First-principles data

Task: estimate the HSE06 on r²SCAN geometries result for a Ga atom (bonded to 4 O; 3.41 Å from the defect) at an O vacancy (charge 0; the missing O was bonded to 2 In and 1 Ga; nearest metals Ga at 1.6 Å, In at 1.9 Å, In at 2.4 Å, Ga at 3.0 Å and Ga at 3.4 Å) in In-Ga-O in the amorphous phase (In:Ga at. ratio 1:2) (remark: such values missed their lab check; a learned potential made the glass).
Answer: quadrupole coupling C_Q of ⁷¹Ga 17.2 MHz

Task: estimate the r²SCAN+rVV10 with HSE06 band edges result for phosphorus-site bismuth in zinc-blende indium monophosphide (#216) (atoms exchanged with reservoirs of the pure elements) (remark: not checked against measurements).
Answer: formation energy with Fermi level in mid gap 1.24 eV and most stable charge with Fermi level in mid gap 0.00 e

Q: What does r²SCAN+rVV10 give for the reaction Si-O + HF → Si-F + H-O of one molecule with one Si-O bond in SiOCN glass (H atomic fraction 11%, model stoichiometry Si40O40N18C10H14) (for cleavage of one typical 1.63 Å bond between the Si under attack (bound to 2 O, 1 N, 1 C) and the departing O (bound to 2 Si, bond angle 126°)) (remark: barely checked against measurements; the glass is a bond-switching model; probably about 0.2 eV too low, to judge by coupled cluster on molecules; the attacked bond doesn't fully break)?
A: The transition-state energy (relative to the free gas and the empty glass) is 1.12 eV and the activation barrier (from the molecule's lowest state beside the bond) is 1.90 eV.

Q: What does DFT (r2SCAN) give for t-phase Hf0.5Zr0.5O2 (P42/nmc) with 6.25% Y (cation-site basis) and 1.56% compensating O vacancies (O-site basis) (in-plane lattice fixed to the polar phase's (111) plane at -2% biaxial strain, most stable orientation of this phase, one Hf15Zr15Y2O63 special quasirandom structure) (remark: the same calculation in r2SCAN+rVV10 missed its lab check; the tetragonal cell is distorted, and is tetragonal only on average)?
A: The mean static permittivity (at fixed strain) is 35.0, the static permittivity normal to the film (at fixed strain, with its fourfold axis at about 55° to the film's normal) is 36.9, the lowest principal static permittivity (at fixed strain) is 19.6, the middle principal static permittivity (at fixed strain) is 41.2 and the highest principal static permittivity (at fixed strain) is 44.1.

Task: estimate the RPBE ΔSCF on r²SCAN+rVV10 geometries result for a C atom (bonded to O and 3 C; one of 2 alike) of gaseous bis(1-dimethylamino-2-methyl-2-propoxo)nickel (Ni(dmamp)2) (free gas-phase molecule) (remark: its lab check passed, but lacked some of these elements).
Answer: core-level C 1s binding energy (from the vacuum level, calibrated to one measured line) 290.94 eV and core-level C 1s binding-energy shift (relative to C bonded to 4 H in gaseous CH4) 0.10 eV

Q: What does ωB97X-D3(BJ) give for gaseous AuCl(N2)⁻ (doublet, in loosely held pieces, anion of: chloro(dinitrogen)gold)?
A: The Au-Cl distance is 2.419 Å.

Task: estimate the r²SCAN-D4//PBE0-D3(BJ) result for the gas-phase reaction [Cu(iPr-amd)]2 → 2 Cu(iPr-amd) (iPr-amd: N,N'-diisopropylacetamidinato) (remark: not checked against measurements; the functionals disagree widely).
Answer: dissociation enthalpy at 298 K 457.5 kJ/mol

Task: estimate the DFT (r2SCAN) result for monoclinic Hf2NiP (#11) (r²SCAN geometry, b < a < c setting).
Answer: mean Fermi velocity 3.94 ×10⁵ m/s

Q: What does DFT-PBEsol give for helium hopping between interstitial positions in CaF2-type cobalt disilicide (path: the lowest for long-range travel) (remark: not checked against measurements)?
A: The migration barrier at a hydrostatic volume change of -1.5% is 3.302 eV, the migration barrier at a hydrostatic volume change of +1.5% is 3.035 eV, the migration barrier at -2% biaxial strain in the (001) plane in the most favourable orientation is 3.264 eV and the migration barrier at +1% strain under uniaxial stress along [100] in the most favourable orientation is 3.138 eV.

Q: What does ωB97M-V//r²SCAN+rVV10 give for the reaction Al* + 3 F* + 3 HCl(g) → Al vacancy + AlCl3(g) + 3 HF(g) at a top Al atom (originally bonded to 5 F) on non-crystalline AlF3 (cell area 1.39 nm²) (remark: r2SCAN+rVV10 missed its lab check on which materials etch; one site of one small amorphous model)?
A: The overall reaction energy per atom removed is 4.86 eV.

Q: What does ωB97M-V//ωB97X-D3(BJ) give for the gas-phase dissociation AlMe(Me-amd)⁺ → AlMe + Me-amd⁺ (rearranged) (Me-amd: N,N'-dimethylacetamidinato) (remark: not checked against measurements)?
A: The dissociation energy at 0 K is 6.63 eV.

Task: estimate the ωB97X-D3(BJ) result for the gas-phase reaction SiCl(CH3)3 + Si(OH)(NH2)3 → Si(CH3)3(OSi(NH2)3) + HCl (second reactant: a molecular model of a silanol on nitride; surface modeled: silicon nitride).
Answer: activation entropy at 298 K and 1 bar (from separated reactants, singlet path) -185.9 J/(mol K) and zero-point contribution to the activation enthalpy (from separated reactants, singlet path) 5.3 kJ/mol

Q: What does r²SCAN ΔSCF on r²SCAN+rVV10 geometries give for a surface Si atom (bonded to 4 Ni, and to C of the adsorbate; 0.1 Å above the adsorbate-free surface's top heavy atom) beside intact adsorbed CF2 on clean NiSi(010) surface (indexed in Pnma with b as the shortest axis) (coverage 0.89 × 10¹⁴ cm⁻²) (remark: its lab check passed, but had no case like this; the thin slab distorts; the surface is metastable, as it has a lower form; at best metastable, as a reacted form is lower; a bond of the surface opens)?
A: The core-level Si 2p3/2 binding energy (from the Fermi level, calibrated to one measured line) is 99.11 eV, the core-level Si 2p3/2 binding-energy shift (relative to the substrate's own line) is -0.46 eV, the initial-state part of the Si 2p3/2 shift (relative to the substrate's own line) is -0.38 eV and the final-state (screening) part of the Si 2p3/2 shift (relative to the substrate's own line) is -0.08 eV.

Task: estimate the r²SCAN+rVV10 result for a gain peak (mostly the Ge-H stretch of GeH bonded to Si) in the infrared difference spectrum (after less before, reacting groups only, field normal to the surface, 20 cm-1 line width) of the step GeH3* → GeH* + H2(g) (at two bonded surface atoms (Si-GeH3 and Si-H)) on otherwise hydrogen-terminated Si(110) surface (simulation cell of 1.3 nm²) (remark: not checked against measurements; this method's intensities are noisy on Si and Ge, and weak ones by twofold or more; the product may have lower forms).
Answer: infrared intensity gained (per cell, as that of one line of the same height) 3.0 km/mol

Q: What does B3LYP-D4/C-PCM give for the first transition state in the aqueous cleavage of the Si-Si bond of Si(SiH3)(OH)F-SiH3 (a cluster model of silicon) by F⁻ (3 further explicit waters, etchant at 1 mol/L, associative path; at this point: Si-F forms)?
A: The Si-Si distance (bond to the leaving group) is 2.346 Å, the magnitude of the imaginary frequency is 49 cm-1, the Si-F distance (forming bond) is 2.185 Å and the angle between the forming bond and the bond to the leaving group is 79 degrees.

Task: estimate the rev-vdW-DF2 with HSE06 band edges result for aluminum-site titanium in YAG (yttrium aluminium garnet) (site 16a, first shell 6 × O at 1.92 Å on average, μ_i = μ_i(elemental)) (remark: not checked against measurements).
Answer: formation energy with Fermi level in mid gap -0.48 eV and most stable charge with Fermi level in mid gap 1 e